First-principles data

Pr3Mn4Sn4 intermetallic (Immm), (011)-oriented surface, Pr termination above Mn and Sn by r2SCAN -> tensile surface stress averaged over directions 0.3 N/m
CaPdSn2 intermetallic (Cmcm), (100)-oriented surface, CaPdSn2 termination above CaPdSn2 by r2SCAN -> tensile surface stress averaged over directions 1.7 N/m
barium copper silicide (BaCu2Si) (R-3m), (10-11)-oriented surface, half a plane of Si termination above Cu by r2SCAN -> tensile surface stress averaged over directions 0.3 N/m
Ta10W intermetallic (C2/m), (51-1)-oriented surface, Ta10W termination above Ta10W by r2SCAN -> tensile surface stress averaged over directions 2.8 N/m
NaErSe2 (R-3m), (0001) surface, ending in half a plane of Na over Se by r2SCAN (remark: 4f levels left out) -> tensile surface stress averaged over directions -0.5 N/m
(100) FeB-type YbCu surface, Yb termination above Cu by r2SCAN -> tensile surface stress averaged over directions 0.9 N/m
strontium zinc antimonide (SrZnSb2) (Pnma), (001)-oriented surface, SrZnSb2 termination above SrZnSb2 by r²SCAN+rVV10 -> tensile surface stress averaged over directions 0.5 N/m
La2RhGa intermetallic (P21/m), (10-1)-oriented surface, 2 La termination above Rh by r2SCAN -> tensile surface stress averaged over directions 1.3 N/m
samarium chromium boride (SmCrB4) (Pbam), (100)-oriented surface, B termination above B and SmCrB by r2SCAN -> tensile surface stress averaged over directions 1.0 N/m
MgAgAu4 intermetallic (C2/m), (010)-oriented surface, 2 Au termination above MgAg by r2SCAN -> tensile surface stress averaged over directions 1.2 N/m
(110) α-CoSn3 surface, Sn termination above Sn and Co by r2SCAN -> tensile surface stress averaged over directions -0.1 N/m
(11-20) Sr3Co(CN)3 surface (P63/m), N (out of SrN) termination above Sr (out of SrN), N (out of SrN), C, Sr (out of SrN) and SrCN by r2SCAN -> tensile surface stress averaged over directions 0.8 N/m
LuNi4Cd intermetallic (F-43m), (100)-oriented surface, half a plane of Lu termination above 2 Ni by r2SCAN -> tensile surface stress averaged over directions 1.6 N/m
(001) La6P2Te3S surface (C2/m), half a plane of S termination above La by r²SCAN+rVV10 -> tensile surface stress averaged over directions 0.4 N/m
(010) CuGaSeS surface (Cc), Cu termination above GaSeS by r2SCAN -> tensile surface stress averaged over directions 0.4 N/m
Sr3Ga4 (Immm), (001) surface, ending in Sr over Ga by r2SCAN -> tensile surface stress averaged over directions 1.0 N/m
ZrHg3 (Pm-3m), (100) surface, ending in half a plane of Hg over ZrHg by r2SCAN -> tensile surface stress averaged over directions 1.7 N/m
gadolinium cobalt silicide (GdCoSi) (P4/nmm), (103)-oriented surface, Gd0.5Si0.5 (out of GdCoSi) termination above 0.5 Co (out of GdCoSi), GdCo0.5Si (out of GdCoSi), Gd0.5CoSi0.5 (out of GdCoSi) and GdCoSi by r2SCAN -> tensile surface stress averaged over directions 0.2 N/m
Cr3Al intermetallic (Pm-3n), (110)-oriented surface, half a plane of Al termination above 2 Cr by r2SCAN -> tensile surface stress averaged over directions 0.9 N/m
(001) C3H10N2TeZn surface (Pbcm), H termination above H and N by r²SCAN+rVV10 -> tensile surface stress averaged over directions 0.1 N/m
(100) Ag2GeTe2Se surface (Cmc21), Te termination above Ag by r²SCAN+rVV10 -> tensile surface stress averaged over directions 0.0 N/m
iridium germanide (Ir3Ge7) (Im-3m), (100)-oriented surface, Ir (out of IrGe4) termination above half a plane of Ge, 4 Ge (out of IrGe4) and Ir4Ge4 by r2SCAN -> tensile surface stress averaged over directions 0.8 N/m
Nb5Mn3 intermetallic (P4/mmm), (110)-oriented surface, Nb5Mn3 termination above Nb5Mn3 by r2SCAN -> tensile surface stress averaged over directions 3.8 N/m
Mg2Pd3Sn (P-3m1), (10-10) surface, ending in MgPd over PdSn by r2SCAN -> tensile surface stress averaged over directions 1.2 N/m